Simulation summary

Q: What does r²SCAN give for VRhGa2 (space group P4/mmm)?
A: The unscreened plasma energy of free electrons is 2.94 eV, the lowest plasmon is 18.66 eV, the sunlight absorbed by an opaque piece is 45 %, the daylight through a 10 nm film is 22 %, the width of hyperbolic range is 0.00 eV and the mean interband ε2 from 800 to 2500 nm is 31.

Task: estimate the r²SCAN result for Lu3Ni7B2 (space group P63/mmc).
Answer: unscreened plasma energy of free electrons 2.96 eV, least unscreened plasma energy over polarisations 2.47 eV, lowest plasmon 10.93 eV, plasmonic quality −ε1/ε2 at 633 nm 0.23, sunlight absorbed by an opaque piece 39 % and daylight through a 10 nm film 24 %

Task: estimate the r²SCAN result for CaMg3Pd (space group Pnma).
Answer: unscreened plasma energy of free electrons 4.53 eV, least unscreened plasma energy over polarisations 4.01 eV, lowest plasmon 9.96 eV, plasmonic quality −ε1/ε2 at 633 nm 2.7, sunlight absorbed by an opaque piece 18 % and daylight through a 10 nm film 47 %

Task: estimate the r²SCAN result for SrCu4Sb2 (space group R-3m).
Answer: unscreened plasma energy of free electrons 3.55 eV, least unscreened plasma energy over polarisations 3.12 eV, lowest plasmon 13.22 eV, sunlight absorbed by an opaque piece 55 %, daylight through a 10 nm film 25 % and width of hyperbolic range 0.00 eV

Task: estimate the r²SCAN result for Hf6IrTe2 (space group P-62m).
Answer: unscreened plasma energy of free electrons 3.51 eV, least unscreened plasma energy over polarisations 1.77 eV, lowest plasmon 19.11 eV, plasmonic quality −ε1/ε2 at 633 nm 0.05, sunlight absorbed by an opaque piece 43 % and daylight through a 10 nm film 21 %

Task: estimate the r²SCAN result for Mg2PdIn (space group P4/mmm).
Answer: unscreened plasma energy of free electrons 7.11 eV, lowest plasmon 11.84 eV, plasmonic quality −ε1/ε2 at 633 nm 1.6, sunlight absorbed by an opaque piece 21 %, daylight through a 10 nm film 26 % and width of hyperbolic range 0.00 eV

Q: What does r²SCAN give for Ca3Au5 (space group P-62m)?
A: The unscreened plasma energy of free electrons is 4.97 eV, the least unscreened plasma energy over polarisations is 4.81 eV, the lowest plasmon is 9.94 eV, the plasmonic quality −ε1/ε2 at 633 nm is 0.81, the sunlight absorbed by an opaque piece is 37 % and the daylight through a 10 nm film is 38 %.

Q: What does r²SCAN give for CaRhGe2 (space group Cmcm)?
A: The unscreened plasma energy of free electrons is 4.79 eV, the least unscreened plasma energy over polarisations is 3.76 eV, the lowest plasmon is 16.23 eV, the plasmonic quality −ε1/ε2 at 633 nm is 0.20, the sunlight absorbed by an opaque piece is 44 % and the daylight through a 10 nm film is 39 %.

Task: estimate the r²SCAN result for Sr3Ga4Ge2 (space group C2/m).
Answer: unscreened plasma energy of free electrons 2.91 eV, least unscreened plasma energy over polarisations 2.62 eV, lowest plasmon 12.42 eV, sunlight absorbed by an opaque piece 57 %, daylight through a 10 nm film 23 % and width of hyperbolic range 0.00 eV

Q: What does r²SCAN give for Ru3Sn7 (space group Im-3m)?
A: The unscreened plasma energy of free electrons is 2.79 eV, the lowest plasmon is 16.76 eV, the sunlight absorbed by an opaque piece is 49 %, the daylight through a 10 nm film is 26 % and the mean interband ε2 from 800 to 2500 nm is 31.

Task: estimate the r²SCAN result for LaIr2Al3 (space group C2/m).
Answer: unscreened plasma energy of free electrons 3.46 eV, least unscreened plasma energy over polarisations 2.02 eV, lowest plasmon 15.41 eV, plasmonic quality −ε1/ε2 at 633 nm 0.31, sunlight absorbed by an opaque piece 38 % and daylight through a 10 nm film 30 %

Q: What does r²SCAN give for ZrPtAl (space group P-62m)?
A: The unscreened plasma energy of free electrons is 3.26 eV, the least unscreened plasma energy over polarisations is 2.40 eV, the lowest plasmon is 16.92 eV, the sunlight absorbed by an opaque piece is 43 %, the daylight through a 10 nm film is 20 % and the width of hyperbolic range is 0.00 eV.